Co2Pt4CuAl (Cm), (010) surface, 6.8 Å film by EAM (force field) → specific surface energy 2.4 J/m2
Mn2Fe4PdNi5 (P2/m), Co substituting for Mn, 1 in 4 by HSE12s → density of states N(E) averaged over approximately E_F ± 0.4 eV 0.290 states/eV per atom, spin polarisation near the Fermi level -40.62 %, net spin magnetisation per cell 48.42 Bohr magnetons, largest local spin magnetic moment μ_spin 4.048 Bohr magnetons
Ta₂Ge (I4/mcm) by DFT-HSE06 → density of states N(E) averaged over approximately E_F ± 0.4 eV 0.441 states/eV per atom
Ti₄HfN₄ (I4/m) by r2SCAN+SOC → density of states N(E) averaged over approximately E_F ± 0.2 eV 0.478 states/eV per atom
(010)-oriented Zn₃HgCdTe₅ surface (Cm), thickness t = 6.6 Å by DFT-PBEsol → ionization energy 5.2 eV
Ti2Zn5Sn (Pbam) by DFT-r2SCAN → lattice parameter along the a axis 5.636 Å, cell length b 11.23 Å, c lattice constant 3.934 Å
AsTe (C2/m) by HSE12s → calculated band gap 0.0 eV
ScCo6Ge6 (P6/mmm), (10-11) surface, 3.8 Å film by HISS → calculated band gap 0.0 eV
Bi₂SmO₄Cl (P4/mmm), Br_{Cl} defect, substituted fraction x = 1/4 by DFT-PBEsol → substitutional energy 0.2 eV
TaAsTe (Immm), (001) surface, 6.4 Å film by MS0 (remark: doubtful) → density of states N(E) averaged over approximately E_F ± 0.2 eV 0.564 states/eV per atom
La2Pd6Sn (P-3m1) by PET-OMAD-S (machine-learned potential) → K_0 108 GPa
AgRhBa₂N (P4/mmm), O_{N} defect, substituted fraction x = 1/6 by BEEF-vdW → density of states N(E) averaged over approximately E_F ± 0.4 eV 0.446 states/eV per atom
(100)-oriented CuAgSr surface (I4̄m2), thickness t = 8.5 Å by DFT-PBEsol → density of states N(E) averaged over approximately E_F ± 0.2 eV 0.541 states/eV per atom
SnPt₃La₂ (P6₃/mmc), Al_{Sn} defect, substituted fraction x = 1/6 by DFT-HSE06 → density of states N(E) averaged over approximately E_F ± 0.4 eV 0.535 states/eV per atom
PtBa₆S₅ (C2/m), Baᵢ× defect, 36-atom supercell, elemental reference states by MACE-MPA-0+D3(BJ) (machine-learned potential) → defect formation enthalpy ΔH_f 2.8 eV
(110)-oriented PaO₂ surface (Fm3̄m), thickness t = 9.5 Å by DFT-r2SCAN → E_vac − E_F 2.1 eV
Ga₆In₂N₇Sb (Pm) by AM05 → density of states N(E) averaged over approximately E_F ± 0.4 eV 0.101 states/eV per atom
(100)-oriented MnTl₂SiSe₄ surface (I4̄2m), thickness t = 7.9 Å by vdW-DF-cx (remark: not the ground state) → ionization energy 5.3 eV
CoFe₂Mn₂ (R3̄m) by vdW-DF3-opt1 → density of states N(E) averaged over approximately E_F ± 0.2 eV 1.499 states/eV per atom
CuBa₂PoO₆ (Fm3̄m), Te_{Po} defect, substituted fraction x = 1/4 by DFT-PBEsol → density of states N(E) averaged over approximately E_F ± 0.4 eV 0.301 states/eV per atom
Ga₆S₆TeSe₂ (C2/m) by HSE06+D3(BJ) (remark: doubtful: it includes the strain energy of another functional's geometry) → enthalpy of mixing ΔH_mix from the R3̄m end members Ga₂S₂Te and Ga₂S₂Se 14.10 meV per atom
In₃Ni₂ (P3̄m1), Ta_{Ni} defect, substituted fraction x = 1/12 by PET-OMat-S (machine-learned potential) → substitutional energy 2.1 eV
Ga3AlAs4 (P3m1) by SevenNet-0 (machine-learned potential) → average volume per atom 24 Å^3/atom
TiW2NbO8 (Imm2), (010) surface, 3.4 Å film by DFT-r2SCAN (remark: doubtful) → density of states N(E) averaged over approximately E_F ± 0.2 eV 0.395 states/eV per atom
(010)-oriented NiNb₂As surface (P2₁/m), thickness t = 7.2 Å by DFT-r2SCAN → E_vac − E_F 3.9 eV
CaRu2Zn2B (P4/mmm), neutral B vacancy, 24-atom cell by DFT-r2SCAN → mean radial displacement of the defect's first coordination shell (positive outward) 0.052 Å, largest displacement of a host atom 0.091 Å
(010)-oriented SnTa₅ surface (Cmmm), thickness t = 20.5 Å by DFT-HSE06 → density of states N(E) averaged over approximately E_F ± 0.2 eV 0.560 states/eV per atom
AlSb (P42/mnm) by DFT-PBEsol → lattice parameter along the a axis 7.499 Å, c lattice constant 4.368 Å, volumetric mass density 4.022 g/cc, average nearest-neighbour interatomic distance 2.653 Å, minimum nearest-neighbour distance 2.653 Å; vs lab value: AlSb (cubic, F-43m): density 4.26 g/cm³ (298 K)
Ba2Mg6Ge3 (P-62m) by SCAN+rVV10 → density of states N(E) averaged over approximately E_F ± 0.4 eV 0.351 states/eV per atom
PbSnCs₂Br₆ (P4/m) by DFT-HSE06 → enthalpy of mixing ΔH_mix from the P4/mbm end members CsPbBr₃ and CsSnBr₃ 1.896 meV per atom
(110)-oriented Ni₂Pd₃Fe₃Mn₂ surface (P4mm), thickness t = 3.8 Å by DFT-HSE06 (remark: not the ground state) → E_vac − E_F 4.4 eV
Fr2ScInCl6 (Fm-3m), (110) surface, 15.4 Å film by HSEsol → ionization energy 6.5 eV